Simulation summary

Compound, Case, Theory, Remark, Result
(101) face of α-cristobalite (SiO2) bearing 4.9 single silanols (≡Si–OH) per square nanometre, "reaction B-O-H* + InMe3 → B-O-InMe2* + CH4 (next cycle's ligand exchange; following O-H* + BCl3 → O-BCl2* + HCl and then O-BCl2* + H2O → O-BCl(OH)* + HCl and then O-BCl(OH)* + H2O → O-B(OH)2* + HCl; the grafted B is bonded to one O of the surface), slab area 1.63 nm² per cell", r2SCAN+rVV10, not checked against measurements, "E(pre-reaction complex) − E(surface) − E(gas-phase reactant) -0.87 eV; final-state energy with the by-product desorbed, referenced to the isolated reactants (best site found) -1.95 eV"
H-terminated Si(110) (one H per surface Si atom), "etch step (*Si)(*SiH)2Si(CH3) + H2O(g) → (*Si)(*SiH)Si(CH3)(OH) + *SiH2 (H2O breaking the Si-Si chain bond), supercell cross-section 1.25 nm²", rev-vdW-DF2//r2SCAN+rVV10, not checked against measurements, E_ads = E(surface + reactant) − E(surface) − E(reactant) -0.17 eV; energy of reaction (infinitely separated reactants to product) 0.73 eV
(100) surface of Si0.5Ge0.5 in the 2×1 reconstruction with one H at each end of every dimer, "etch step Cl2(g) → Cl (on a further Ge) + Cl (on a further Si), with the surface's Si-Ge parted (the first reaction of Cl2 near the Ge-Si back bond of (*Ge)(*Si)(*SiH)GeH), at a site with one Ge that starts bonded to H at 1.54, Si at 2.40, Si at 2.46 and Ge at 2.44 Å, 1.22 nm² cell", r2SCAN+rVV10, not checked against measurements; one random arrangement of the alloy, E_ads = E(surface + reactant) − E(surface) − E(reactant) -0.30 eV; energy of reaction (infinitely separated reactants to product) -3.19 eV
"2×1-reconstructed Ge(001), otherwise H-terminated", "reaction SiH2Br2(g) → SiH2Br* + Br* (dissociative adsorption) at the two atoms of one dimer (bare Ge and bare Ge), periodic surface cell, 2.56 nm²", RPBE//r2SCAN+rVV10, not checked against measurements, "adsorption energy before reaction, E(adsorbed) − E(separated) 0.04 eV; E_rxn (product vs. separated reactants) -0.90 eV"